## In2Al3P2As3 (R3m), (11-20)-oriented surface, t_film = 6.1 Å
PBEsol results
surface energy: 0.76 J/m²

## In2GaP2Sb (P3m1), (11-20)-oriented surface, t_film = 8.5 Å
PET-MAD-S 1.6 (machine-learned potential) results
surface energy: 0.47 J/m²

## AgAl3 (C2/m), (001) surface, 9.6 Å film
LDA results
remark: doubtful: it includes the strain energy of another functional's geometry
surface energy: 1.10 J/m²

## ScInN2 (scandium indium nitride) (C2/m), (0 1 0)-oriented surface, t_film = 4.9 Å
PBEsol results
surface energy: 2.40 J/m²

## GaAlPSb (R3m), (11-20)-oriented surface, t_film = 4.2 Å
PBEsol results
surface energy: 0.49 J/m²

## Mg2Hg2S3Se (R3m), (11-20) surface, 8.4 Å film
r²SCAN results
surface energy: 0.40 J/m²

## In4GaP5 (indium gallium phosphide) (R3m), (11-20)-oriented surface, t_film = 8.2 Å
PBEsol results
surface energy: 0.67 J/m²

## Si2CGe (P3m1), (11-20)-oriented surface, t_film = 5.2 Å
LDA results
remark: doubtful: it includes the strain energy of another functional's geometry
surface energy: 0.88 J/m²

## CdSiCS (P3m1), (11-20)-oriented surface, t_film = 10.0 Å
PET-OMAD-S (machine-learned potential) results
surface energy: 0.41 J/m²

## PtPdGeSi (Pmn21), (100) surface, 8.9 Å film
PET-OMat-S (machine-learned potential) results
surface energy: 1.14 J/m²

## BaCdAsF (P4/nmm), (1 0 0)-oriented surface, t_film = 8.8 Å
WC results
remark: doubtful: it includes the strain energy of another functional's geometry
surface energy: 0.63 J/m²

## HfGeO4 (Cmmm), (0 1 0)-oriented surface, t_film = 10.0 Å
PET-OMAD-S (machine-learned potential) results
surface energy: 1.40 J/m²